First-principles data

According to HSE06 (relaxed in HSE06), the Cl_O defect in amorphous InGaZnO4 (remark: a learned potential made the glass; not checked against measurements; some of the neutral vacancies are shallow in r2SCAN, and may ionise in a larger cell) has a standard deviation over sites of the Fermi level, counted upwards from the conduction band minimum, at which the ion takes two electrons and parts into a neutral O vacancy and a distant ion (charge +1) of 0.42 eV.